Calculations on the reactant complex of the gas-phase protolysis Hf(N(CH3)2)3Cp + N2H4 → Hf(N(CH3)2)3(NH2NH) + CpH (multiplicity: singlet) with ωB97X-D3(BJ) yield a H–C separation for the bond created by the reaction of 2.94 Å and a Mayer bond order of the new H–C bond made by the reaction of 0.00. Calculations on the gas-phase protolysis transition state [Al(CH3)2Cl···HN(CH3)2]‡ leading to Al(N(CH3)2)(CH3)Cl + CH4 (singlet reaction channel) with ωB97X-D3(BJ) yield a forming H–C bond length of 1.40 Å and a Mayer bond order of the incipient H···C bond of 0.47.